Simulation summary

GaN, N_i^{0} defect, under +3.6% of biaxial strain in the (0001) plane, 36-atom cell | DFT (PBE) | net spin magnetisation per cell: 1 Bohr magnetons | max. atomic spin moment ms: 0.277 Bohr magnetons
Janus SnSSe [No. 156], P_Se defect, under +0.75% of biaxial strain in the (0001) plane, 1 in 9 | PBE+D3(BJ) (remark: doubtful: the moment doesn't fit the electron count, so bands are partly filled on this k-mesh) | net spin magnetisation per cell: 0.532 Bohr magnetons | max. atomic spin moment ms: 0.115 Bohr magnetons
ilmenite-type MnNiO3, V_Mn^{0} defect, 40-atom cell | DFT (PBE) | net spin magnetisation per cell: 7 Bohr magnetons | max. atomic spin moment ms: 2.246 Bohr magnetons
BaMgSe2 [No. 166], As_Se defect, 1 in 14 | DFT (PBE) | net spin magnetisation per cell: 0.999 Bohr magnetons | max. atomic spin moment ms: 0.276 Bohr magnetons
chalcopyrite CuInSe2 [No. 122], Cu_In^{0} defect, 32-atom cell | DFT (PBEsol) (remark: doubtful) | net spin magnetisation per cell: 0.284 Bohr magnetons | max. atomic spin moment ms: 0.027 Bohr magnetons
Al2O3 [Pbcn], neutral Al vacancy, 40-atom cell | DFT (PBE) | net spin magnetisation per cell: 3 Bohr magnetons | max. atomic spin moment ms: 0.398 Bohr magnetons
Pb2TiSnO6 [No. 107], O_i^{0} defect, 30-atom cell | PW91+U | net spin magnetisation per cell: 1.987 Bohr magnetons | max. atomic spin moment ms: 0.996 Bohr magnetons
GeCr2SiSe6, In_Si defect in a sheet, 1 in 4 | DFT-LDA | net spin magnetisation per cell: 23 Bohr magnetons | max. atomic spin moment ms: 3.350 Bohr magnetons
high-temperature tetragonal NbPO5, Ge_P defect, 1 in 4 | WC (remark: doubtful) | net spin magnetisation per cell: 0.001 Bohr magnetons | max. atomic spin moment ms: 0.000 Bohr magnetons
InGaS3 [No. 161], V_In^{0} defect, 30-atom cell | DFT (PBE) (remark: doubtful: the moment doesn't fit the electron count, so bands are partly filled on this k-mesh) | net spin magnetisation per cell: 2.275 Bohr magnetons | max. atomic spin moment ms: 0.217 Bohr magnetons
CsRbGeF6 [No. 216], V_Cs^{0} defect, 36-atom cell | DFT (PBEsol) | net spin magnetisation per cell: 1 Bohr magnetons | max. atomic spin moment ms: 0.048 Bohr magnetons
Li2Cr3TeO8 [No. 166], In_Cr defect, 1 in 6 | DFT (PBEsol) | net spin magnetisation per cell: 13 Bohr magnetons | max. atomic spin moment ms: 2.668 Bohr magnetons
post-perovskite CaIrO3, B_i^{0} defect, 30-atom cell | DFT-LDA (remark: doubtful) | net spin magnetisation per cell: 0.000 Bohr magnetons
ordered Ge1.5Si1.5N4 [No. 6], V_Si^{0} defect (site 2 of 3), 42-atom cell | DFT (PBE) (remark: doubtful) | net spin magnetisation per cell: 4 Bohr magnetons
WO3 [Pm-3m], neutral Cu interstitial, 32-atom cell | PBEsol+U (remark: doubtful) | net spin magnetisation per cell: 0.001 Bohr magnetons | max. atomic spin moment ms: 0.000 Bohr magnetons
wurtzite AlAs [P63mc], Ge substituting for Al, 1 in 18 | PBE0 (remark: doubtful) | net spin magnetisation per cell: 1 Bohr magnetons
wurtzite ZnS [P63mc], neutral Zn vacancy, 36-atom cell | PBE0 | net spin magnetisation per cell: 2 Bohr magnetons | max. atomic spin moment ms: 0.249 Bohr magnetons
CuAu-ordered In0.5Al0.5As, V_As^{0} defect, under +2% of biaxial strain in the (001) plane, 32-atom cell | DFT-LDA (remark: doubtful) | net spin magnetisation per cell: 0.000 Bohr magnetons | max. atomic spin moment ms: 0.000 Bohr magnetons
InGa3Al2N6 [No. 156], C_N defect (next to 1 Ga and 3 In), 16.7% C | optB88-vdW (remark: doubtful) | net spin magnetisation per cell: 0.210 Bohr magnetons | max. atomic spin moment ms: 0.151 Bohr magnetons
ordered Ga0.5Al0.5N [No. 166], C_N defect, 7.14% C | DFT (PBEsol) | net spin magnetisation per cell: 0.925 Bohr magnetons | max. atomic spin moment ms: 0.231 Bohr magnetons
ordered CdS0.5Te0.5 [No. 156], Sb_S defect, under +3% of biaxial strain in the (0001) plane (on the ordered crystal's own axes), 16.7% Sb | DFT (PBEsol) (remark: doubtful: the moment doesn't fit the electron count, so bands are partly filled on this k-mesh) | net spin magnetisation per cell: 0.535 Bohr magnetons | max. atomic spin moment ms: 0.107 Bohr magnetons
Sc5In2N7 [C2/m], neutral Sc vacancy (site 2 of 3), 42-atom cell | DFT (PBEsol) (remark: doubtful) | net spin magnetisation per cell: 0.331 Bohr magnetons | max. atomic spin moment ms: 0.023 Bohr magnetons
Zn2SSe [P3m1], neutral Zn vacancy (site 1 of 6), 36-atom cell | DFT-LDA (remark: doubtful) | net spin magnetisation per cell: 0.218 Bohr magnetons | max. atomic spin moment ms: 0.049 Bohr magnetons
MnPd2Li [Fm-3m], Sn substituting for Li, 1 in 8 | r2SCAN meta-GGA (remark: doubtful) | net spin magnetisation per cell: 36.86 Bohr magnetons
α-Si3N4, Se_N defect (site 3 of 4), 1 in 16 | r²SCAN+rVV10 | net spin magnetisation per cell: 1 Bohr magnetons | max. atomic spin moment ms: 0.189 Bohr magnetons
eitelite Na2MgC2O6, Pb_Na defect, 1 in 8 | r2SCAN meta-GGA | net spin magnetisation per cell: 0.999 Bohr magnetons | max. atomic spin moment ms: 0.202 Bohr magnetons
Pb3ZrTi2O9 [No. 99], V_Pb^{0} defect (site 3 of 3), 30-atom cell | DFT (PBEsol) (remark: doubtful: the moment doesn't fit the electron count, so bands are partly filled on this k-mesh) | net spin magnetisation per cell: 0.787 Bohr magnetons | max. atomic spin moment ms: 0.089 Bohr magnetons
α-VSO5, H_i^{0} defect, 28-atom cell | r2SCAN meta-GGA | net spin magnetisation per cell: 5 Bohr magnetons
InGa2N3 [No. 119], V_In^{0} defect, 30-atom cell | DFT (PBEsol) | net spin magnetisation per cell: 3 Bohr magnetons | max. atomic spin moment ms: 0.406 Bohr magnetons
Ga4Al2N3P3 [No. 156], S_P defect (site 1 of 3), 1 in 9 | HSE06 hybrid DFT (remark: doubtful) | net spin magnetisation per cell: 0.500 Bohr magnetons | max. atomic spin moment ms: 0.027 Bohr magnetons
elpasolite-type Cs2AgInF6, O_F defect, 16.7% O | r2SCAN meta-GGA | net spin magnetisation per cell: 1 Bohr magnetons | max. atomic spin moment ms: 0.434 Bohr magnetons
InTe [No. 194], Pb_In defect, 1 in 16 | HSE06 hybrid DFT (remark: doubtful) | net spin magnetisation per cell: 0.500 Bohr magnetons | max. atomic spin moment ms: 0.064 Bohr magnetons